Computed values

a single Co adatom on Mo(110) with Ni in a quarter of its top layer | transition-state theory on PBEsol with r²SCAN+rVV10's prefactor (remark: not checked against measurements; the added element's arrangement is assumed) | rate per path of hopping in the easiest direction (25 °C) 28 s⁻¹ | rate per path of hopping in the easiest direction (100 °C) 5100 s⁻¹ | rate per path of hopping in the easiest direction (250 °C) 1.9e+06 s⁻¹ | rate per path of hopping in the easiest direction (400 °C) 5.2e+07 s⁻¹
3C-SiC (F-43m), Ru on Si's site | DD-RSH-CAM | distance from the Ru atom to its nearest neighbour, C (charge +2) 1.92 Å | displacement of the Ru atom from the lattice site (charge +2) 0.01 Å | distance from the Ru atom to its nearest neighbour, C (charge +1) 1.95 Å | displacement of the Ru atom from the lattice site (charge +1) 0.00 Å | distance from the Ru atom to its nearest neighbour, C (charge 0) 1.97 Å | displacement of the Ru atom from the lattice site (charge 0) 0.00 Å
amorphous Ta2O5, one H2 molecule, at one cell's bottleneck, in a ring of 5 Ta and 5 O atoms, centred 1.83 Å from the nearest atom of the undisturbed glass, closest contact H to O 2.14 Å | r²SCAN+rVV10 (remark: a learned potential made the glass) | length of the hop over the barrier 3.1 Å | largest net move of an atom of the glass in the hop over the barrier 0.3 Å | barrier of that single hop from its shallower side (at coarser settings) 0.05 eV | barrier of that single hop from its deeper side (at coarser settings) 0.32 eV
La3Pt4Zn4 (Immm), r²SCAN geometry, a < b < c setting | HSE06 + Boltzmann transport with a constant relaxation time (remark: the same calculation in r2SCAN missed its lab check on Hall coefficients for a constant mean free path; the mean Hall coefficient's sign depends on the scattering that is assumed; so anisotropic that a polycrystal's value can lie far from the mean) | ordinary weak-field Hall coefficient at 295 K (negative if electron-like) (field along a) 5.95 ×10⁻¹⁰ m³/C | ordinary weak-field Hall coefficient at 295 K (negative if electron-like) (field along b) -0.387 ×10⁻¹⁰ m³/C | ordinary weak-field Hall coefficient at 295 K (negative if electron-like) (field along c) -0.129 ×10⁻¹⁰ m³/C | ordinary weak-field Hall coefficient at 295 K (negative if electron-like) (averaged over directions) 1.81 ×10⁻¹⁰ m³/C
a-InGaZnO4 obtained at a quenching rate of 3 K ps⁻¹, O atom (bonded to 3 In and 1 Zn; 2.84 Å from the defect) at interstitial H (charge -1; as a hydroxyl; nearest metals Zn at 2.3 Å, Zn at 2.6 Å, Zn at 2.6 Å, In at 2.7 Å and Zn at 2.9 Å) | LAK on r²SCAN geometries (remark: such values missed their lab check; a learned potential made the glass; metals trap two of the electrons, and in HSE06 such forms are almost never as stable as charge +1; includes a lasting rearrangement of the glass) | quadrupole coupling C_Q of ¹⁷O 1.53 MHz
one N atom on unsupported pristine monolayer MoS2 in the 1H phase | r²SCAN+rVV10 (remark: barely checked against measurements; a lower state that displaces an atom of the sheet isn't counted) | binding energy (at its deepest site, against the free atom, positive if bound) 1.11 eV | energy relative to ½ N2 (at its deepest site) 3.66 eV
amorphous InGaO_x (In/Ga = 1/2), O atom (bonded to 2 In and 2 Ga at 1.87 to 2.38 Å), quenched, defect-free, sample ID 2 | HSE06 on r²SCAN geometries (remark: such values missed their lab check; a learned potential made the glass) | quadrupole coupling C_Q of ¹⁷O 2.90 MHz
third transition state in the aqueous cleavage of the Si-Si bond of SiHF-Si on an edge of a ten-atom cage cut from silicon and capped with H, as on a (100) face (a cluster model of silicon) by water, 3 further explicit waters, in pure water, associative path; at this point: 2 H transfers | ωB97M-V/SMD//B3LYP-D4 | intrinsic atomic orbital charge on the central Si 1.30 e | intrinsic atomic orbital charge on the leaving Si -0.22 e
SiHCl3* on Si-terminated C54-TiSi2(111) | optB88-vdW//rev-vdW-DF2 (remark: the same calculation in rev-vdW-DF2 missed its lab check; an adsorbed state has a lower form, perhaps behind a barrier; a pose with a barely broken bond is lower; some starts fell apart, so it may be short-lived) | adsorption energy (negative if bound) -0.48 eV | formation energy (against HCl(g), SiH4(g) and H2(g)) -2.97 eV
reaction CH3C(O)NCH* + O* → CH3C(O)NC* + OH* on the Rh(111) surface | non-spin-polarized r²SCAN+rVV10//rev-vdW-DF2 (remark: the same calculation in rev-vdW-DF2 missed its lab check; these minima needn't be the lowest) | forward barrier from the local minimum just before the transition state 1.203 eV | reverse barrier from the local minimum just after the transition state 1.418 eV
adsorbate-free TiN(100), ordered monolayer of the phosphonic acid C11H25O3P (R-PO(OH)2 → RPO3H* + ½ H2, R = undecyl), molecular coverage 3.2 nm⁻², 2 per periodic cell | r²SCAN+rVV10 on rev-vdW-DF2 geometries (remark: not checked against measurements) | reaction energy per molecule (from the uncoated surface and the gas, negative if favourable) -4.18 eV | work function of the uncoated surface 2.79 eV
beta-gallium oxide, C_i, charge +4, Cs symmetry, local vibrational mode: the highest of 4 found about its light atoms, mainly a stretch of O-C | PBEsol at r²SCAN's lattice (remark: its lab check passed, but had no case like this; further local modes may be missing) | harmonic wavenumber 1417 cm-1
bare (110) face of tungsten, reaction Ru(dmpd)2 → C14H21Ru* + H* (by C-H scission; Ru(dmpd)2 = bis(2,4-dimethylpentadienyl)ruthenium), cell footprint 1.13 nm² | rev-vdW-DF2//r²SCAN+rVV10 (remark: not checked against measurements) | reaction energy (from the separated reactants to the adsorbed products, with the surface annealed) -5.15 eV
CF3/H(1 ML, fcc)/Ru(0001), coverage 0.99 per nm², reacted: CHF3 (with H from the surface, unbound) | vdW-DF2 (remark: not checked against measurements; other products may be lower) | reactive adsorption energy from the gas (negative if exothermic) -2.20 eV
transition state for the gas-phase ligand-exchange reaction MoO2Cl2 + AlH3 → MoH(O)2Cl + AlH2Cl, step 2 of the 2-step singlet mechanism | ωB97X-D3(BJ) | magnitude of the imaginary frequency 252 cm-1 | Mo-Al distance (additional bond between the two reactants) 2.96 Å | Mo-Al Mayer bond order (additional bond between the two reactants) 0.18 | O-Al distance (additional bond between the two reactants) 2.59 Å | O-Al Mayer bond order (additional bond between the two reactants) 0.15 | total Hirshfeld charge on the first reactant's atoms -0.06 e
beryllium–strontium neutral-atom pair in isolation, lowest-energy spin-unrestricted solution found | scalar-relativistic r²SCAN | expectation value of S² (2.4 Å apart) 2.07 | expectation value of S² (2.6 Å apart) 2.07 | expectation value of S² (2.8 Å apart) 0.59 | expectation value of S² (3 Å apart) 0.51
non-crystalline AlOF, reaction Al* + 3 F* + PMe3(g) → Al vacancy + AlF3(PMe3)(g) at a top Al atom (originally bonded to 4 F and 2 O), on a reconstructed surface, cell area 1.39 nm² | rev-vdW-DF2//r²SCAN+rVV10 (remark: not checked against measurements; one site of one small amorphous model) | overall reaction energy per atom removed 3.16 eV
low-cristobalite SiO2 (101) facet terminated by single silanols at 4.9/nm², C atom (in C7H12NOZr; bonded to H, 2 C and Zr; one of 5 alike) of the adsorbed product of the step O-Zr(C5H5)(NMe2)2* + H2O → O-Zr(C5H5)(NMe2)(OH)* + HNMe2 (earlier: ZrCp(NMe2)3 binds at O-H and loses NMe2 as HNMe2), adsorbed at an areal density of 0.61/nm² | r²SCAN on r²SCAN+rVV10 geometries (remark: the product may have lower forms) | Bader charge of C (ground state) -0.16 e | Bader charge of C (with the core hole, counting its charge) -1.27 e | adsorbate's gain of Bader electrons with the core hole (which overstates the charge transfer) 0.09 | range of the initial-state C 1s shifts over the like atoms (highest less lowest) 0.11 eV
β-Si3N4 (P63/m), interstitial Ti, charge +1, spin 3/2, about S6 symmetry, nucleus: Ti with 6 N at 2.43 Å, part of the defect and with the most spin | DD-PBE0 on HSE06 geometries | net spin on the atom (in its Voronoi cell) 2.379 electrons
reaction Al(CH3)2Cl* → Al(CH3)Cl* + CH3* on Al/Co-terminated CoAl(110) precovered with 1.9 (EtCp) per nm², 1.6 nm² of surface per periodic cell | rev-vdW-DF2 (remark: this method missed its lab check on clean surfaces' barriers) | energy of the transition state relative to the gas-phase reactant -1.24 eV
bare NiSi(010), in the setting Pnma, whose b is the shortest axis, Si atom (bonded to 4 H, and to 2 Ni of the surface) of intact adsorbed SiH4, coverage 0.89 per nm² | RPBE ΔSCF on r²SCAN+rVV10 geometries (remark: not checked against measurements; the thin slab distorts; the surface is metastable, as it has a lower form; at best metastable, as a reacted form is lower) | core-level Si 2p3/2 binding-energy shift (relative to Si bonded to 4 H in gaseous SiH4, after adding the adsorbate-free surface's work function) -2.37 eV
monoclinic hafnium oxide (P21/c), P_i, in the energetically most favorable arrangement on its migration route | DD-r²SCAN (remark: not checked against measurements) | relaxation volume (charge -1, Fermi level at the valence band top) 8.7 Å³ | relaxation volume (charge -1, Fermi level at the conduction band bottom) 7.5 Å³
gas-phase reaction Ga(iPr)Cl2 → GaHCl2 + propene | transition-state theory on r²SCAN-D4//PBE0-D3(BJ) (remark: not checked against measurements) | log10 of the high-pressure rate constant in s⁻¹ (200 °C) -7.6 | log10 of the high-pressure rate constant in s⁻¹ (300 °C) -4.0 | log10 of the high-pressure rate constant in s⁻¹ (400 °C) -1.4
non-crystalline TiO2 with 4.1 surface OH groups per square nanometer, H2 adsorbed on a full inhibitor layer of acetic acid (bound by AcOH + OH* → C2H3O2* + H2O; 4.1 per nm²), in-plane cell area 1.46 nm², pressure of the gas 10 Pa | transition-state theory on ωB97M-V//r²SCAN+rVV10 (remark: r2SCAN+rVV10 missed its lab check on layers' densities and losses; one patch of a glass that a learned potential made) | log10 of the equilibrium fractional coverage by the intact molecule, ignoring reactions (250 °C) -7.7
amorphous InZnO_x (In/Zn = 1/2), Zn atom (bonded to 4 O; 1.99 Å from the defect) at an O vacancy (charge +2; the missing O was bonded to 1 In and 3 Zn; nearest metals Zn at 2.0 Å, Zn at 2.2 Å, In at 2.4 Å, Zn at 2.7 Å and Zn at 3.3 Å) | LAK on r²SCAN geometries (remark: such values missed their lab check; a learned potential made the glass; includes a lasting rearrangement of the glass) | quadrupole coupling C_Q of ⁶⁷Zn 44.7 MHz
the gas-phase dissociative ionization e⁻ + ZrCl2(OtBu) → ZrCl(OtBu)⁺ + Cl + 2 e⁻ | r²SCAN-D4//ωB97X-D3(BJ) (remark: not checked against measurements) | thermochemical threshold energy at 0 K 11.60 eV
LiNbO3 (lithium niobate) (R3c), LiNbO3 structure, strained along the (0001) normal, in-plane lattice vectors fixed | DFT-r2SCAN | distance between the Nb-O neighbours that the load stretches most (at 0% tensile strain) 2.135 Å | distance between the Nb-O neighbours that the load stretches most (at 1.2% tensile strain) 2.150 Å | distance between the Nb-O neighbours that the load stretches most (at 3% tensile strain) 2.172 Å | distance between the Nb-O neighbours that the load stretches most (at 6% tensile strain) 2.214 Å | distance between the Nb-O neighbours that the load stretches most (at 9% tensile strain) 2.261 Å
V_O–NH complex near the a-SiO2/a-InGaZnO4 interface (model 2), 2.3 angstroms inside the InGaZnO4 (amorphous) from interface 1 | DFT-r2SCAN (remark: one site in one model; the defect moves or rebonds away from this site; an unsure charge correction; a lower structure may be missing; not checked against measurements) | passivation reaction energy (negative if exothermic) exchanging atoms with N2 molecules and H2 molecules (Fermi level at mid-gap of amorphous InGaZnO4) 1.36 eV | passivation reaction energy (negative if exothermic) from NH3, releasing H2 (Fermi level at mid-gap of amorphous InGaZnO4) 2.35 eV
zinc-blende SiGe (F-43m), Hg on Si's site, an ordered alloy, net spin 3 μB at charge +1 and 2 μB at charge 0 | DFT-HSE06 (remark: the spin is unsure; such values missed their lab check) | emission width at 0 K (electron capture at charge +1) 0.06 eV
the gas-phase reaction MoOF4 + Si(OCH3)(OSiH3)3 → MoO(CH3O)F3 + SiF(OSiH3)3, second reactant: a molecular model of a methoxy group; surface modeled: silica | ωB97X-D3(BJ) | Mo-F distance (reacting bond in the first reactant) 1.84 Å | Mo-F Mayer bond order (reacting bond in the first reactant) 0.90 | Hirshfeld charge on the Mo in the first reactant 1.13 e | Si-O distance (reacting bond in the second reactant) 1.62 Å | Si-O Mayer bond order (reacting bond in the second reactant) 1.24 | Hirshfeld charge on the Si at the reaction site in the second reactant 0.6 e
In-Ga-Zn oxide (amorphous, 3:1:2 metal atomic ratio), O atom (bonded to 3 In and 1 Zn at 2.00 to 2.38 Å), quenched, defect-free, sample ID 3 | DFT-r2SCAN (remark: such values missed their lab check; a learned potential made the glass) | quadrupole coupling C_Q of ¹⁷O -2.72 MHz | field-gradient asymmetry η 0.56
Si3Ge (P-4m2) with Ga on 2.08% of the Ge sites (2.5×10²⁰ cm⁻³), ordered alloy, periodic array of neutral dopants, at the undoped r2SCAN lattice, no spin-orbit coupling | DFT-r2SCAN (remark: not checked against measurements) | band velocity relative to the undoped band's (corrected for the array's band folding, at the Fermi surface) 0.99 | spectral weight kept by the unfolded band (at the Fermi surface) 95 % | share of the band on Ga (at the Fermi surface) 2.2 % | share of the band on the replaced atom before doping (at the Fermi surface) 0.7 %